We ran r²SCAN+rVV10 with HSE06 band edges on Ga vacancy in InGaAs2 (I-42d) (in the growth that favours it most) and found that its formation energy with Fermi level at valence band top (charge +1) is 1.80 eV, its formation energy with Fermi level at valence band top (charge 0) is 2.64 eV, its formation energy with Fermi level at valence band top (charge -2) is 3.58 eV and its formation energy with Fermi level at valence band top (charge -3) is 4.29 eV. We ran r²SCAN+rVV10 with HSE06 band edges on a mercury-site vacancy in Na4HgP2 (R-3m) (in the growth that favours it most) and found that its formation energy with Fermi level at valence band top (charge +2) is 0.82 eV, its formation energy with Fermi level at valence band top (charge +1) is 0.76 eV, its formation energy with Fermi level at valence band top (charge 0) is 1.47 eV, its formation energy with Fermi level at valence band top (charge -1) is 2.81 eV and its formation energy with Fermi level at valence band top (charge -2) is 4.37 eV. We ran r²SCAN with HSE06 band edges on a hydrogen interstitial defect in Al6Ge5 (R-3c) (in the growth that favours it most) and found that its formation energy with Fermi level at valence band top (charge +1) is 0.98 eV and its formation energy with Fermi level at valence band top (charge -1) is 2.10 eV. We ran r²SCAN+rVV10 with HSE06 band edges on a sulfur-site vacancy in Sb2S3 (C2/m) (site 4i at 0.43 0 0.66, in the growth that favours it most) and found that its formation energy with Fermi level at valence band top (charge +2) is -0.83 eV.